| crystal | space group | system | theory | result |
|---|---|---|---|---|
| BiSrAsO5 | P-1 | neutral strontium vacancy defect, 32 atoms per supercell, pure elements as reference | DFT-PBEsol | formation energy 10.3 eV |
| BaCaTa2O6 | P4/mmm | neutral O vacancy (2-fold site), 30-atom cell | r2SCAN+rVV10 | density of states within about 0.4 eV of the Fermi level 0.230 states/eV per atom |
| MoB3 | R-3m | P substituting for B, 1 in 24 | DFT (LDA) | density of states within about 0.4 eV of the Fermi level 0.227 states/eV per atom |
| BaSr2Cu | R-3m | - | SevenNet-l3i5 (machine-learned potential) | elastic constant C44 10.74 GPa; Poisson's ratio (Hill average) 0.330; longitudinal speed of sound in a polycrystal 2.942 km/s; transverse speed of sound in a polycrystal 1.483 km/s; elastic Debye temperature 137.8 K |